DFT results

LDA predicts that the neutral oxygen self-interstitial in trigonal K3TiNb2O9 (P-3m1) (30 atoms per supercell, pure elements as reference) (remark: doubtful: it includes the strain energy of another functional's geometry) has a formation enthalpy of 0.29 eV.
r²SCAN predicts that a neutral Al vacancy in Mg2Pt4AlSi3 (P-4m2) (40-atom cell, from the pure elements) has a formation enthalpy of 1.48 eV.
PBEsol gives Ba2PtAl (R3m) (remark: doubtful) an avg. Fermi velocity vF of 2.561 10⁵ m/s.
r2SCAN+D3(BJ)-ATM gives tetragonal Ag3Cu (100) (P4/nmm) (thickness t = 8.5 Å) (remark: doubtful) a mean density of states in a window of roughly ±0.2 eV centred on EF of 0.345 states/eV per atom.
AM05 gives cubic SrCa3Pt (Pm-3m) a mean density of states in a window of roughly ±0.4 eV centred on EF of 0.664 states/eV per atom, a polycrystalline shear modulus in the Voigt-Reuss-Hill approximation of 16.97 GPa, a VRH Young's modulus of 42.69 GPa, a c11 of 60.54 GPa, a c12 of 13.85 GPa and a c44 of 13.67 GPa.
HSE03 gives tetragonal BaMnFeAs2 (100) (I-4m2) (thickness t = 3.9 Å) a net magnetic moment μ of 1.40 Bohr magnetons per atom.
PBEsol gives trigonal Ni2AuInSb (11-20) (P3m1) (thickness t = 6.3 Å) a vacuum work function of 4.62 eV.
PBEsol gives Lu2PdCu (Pmc21) a computed band gap Eg of 0.00 eV.
rSCAN predicts that monoclinic Co2NiPt3Si6 (Pm) has a mean density of states in a window of roughly ±0.4 eV centred on EF of 0.262 states/eV per atom.
PET-OMat-S (machine-learned potential) gives hexagonal La3Pt2NiIn3 (10-10) (P-62m) (thickness t = 19.7 Å) a surface formation energy of 0.94 J m⁻².
PBEsol gives the (110) surface of GdCuS2 (P21/c) (9.3 Å film) a largest single-site spin moment (m_max) of 6.914 Bohr magnetons.
SCAN+rVV10 predicts that Hg substituting for Zn in Cd2ZnSSe2 (P3m1) (1 in 4) (remark: doubtful: it includes the strain energy of another functional's geometry) has a substitutional energy of 1.19 eV.
r²SCAN predicts that Hf5W4 (I4/mmm) has a formation energy of 0.09 eV per atom.
r²SCAN predicts that Ca substituting for Lu in LuF3 (Pm-3m) (1 in 8) has an a of 4.256 angstrom, a ⟨d⟩ from the doped site to its 6 NNs of 2.224 angstrom and a ΔV_atom/V_atom of -0.659 %.
PBEsol predicts that orthorhombic PbCdSn2TeSe3 (Pmmm) has a mean density of states in a window of roughly ±0.4 eV centred on EF of 0.116 states/eV per atom, a polycrystalline shear modulus in the Voigt-Reuss-Hill approximation of 26.02 GPa, a VRH Young's modulus of 67.54 GPa, a mixing enthalpy with respect to Pmmm PbCdSn2Se4 and Pmmm PbCdSn2Te4 of 10.95 meV atom⁻¹, a Poisson's ratio (Hill) of 0.298 and a longitudinal wave velocity of the polycrystalline aggregate of 3.570 km/s.
r²SCAN predicts that A-type Pu2O3 (10-11) (thickness t = 8.5 Å) (remark: doubtful: it includes the strain energy of another functional's geometry) has a surface formation energy of 1.06 J m⁻².
HSE06 predicts that orthorhombic Zn5S3Se2 (100) (Imm2) (thickness t = 7.7 Å) has a valence band maximum below the vacuum level of 6.59 eV.
r²SCAN predicts that a neutral Zr vacancy in ZrSnPtS6 (Cm) (36-atom cell, from the pure elements) (remark: doubtful: it includes the strain energy of another functional's geometry) has a formation enthalpy of 8.15 eV.
HSE06 predicts that a neutral chromium-site vacancy in cubic TaWCr2 (Fm-3m) (simulation box of 32 atoms) has a mean density of states in a window of roughly ±0.4 eV centred on EF of 0.607 states/eV per atom.
r²SCAN gives InGa2Al2B3P8 (P2) an electron band mass of 0.49 m₀.
HSE06+D3(BJ) predicts that Se substituting for S (site 1 of 2) in ZrS2 (P63mc) (1 in 16) has a computed max. energy gap near EF of 1.386 eV and a computed highest occupied to lowest unoccupied eigenvalue gap of 1.386 eV. As measured, undoped ZrS2 (phase not stated) has a band gap of 1.68 eV (single crystal, 298 K, indirect, E perpendicular to c, optical transmission).
HSEsol predicts that antimony-site silicon in rhombohedral In5NAs3Sb (R3m) (1/4 substitution) (remark: doubtful) has a mean density of states in a window of roughly ±0.4 eV centred on EF of 0.089 states/eV per atom.
AK13 predicts that RuSbS (P21) has a directionally averaged hole effective mass (harmonic mean) of 0.713 m₀.
PBEsol gives orthorhombic Cs2TlSb (100) (Imm2) (thickness t = 9.2 Å) a valence band maximum below the vacuum level of 1.95 eV.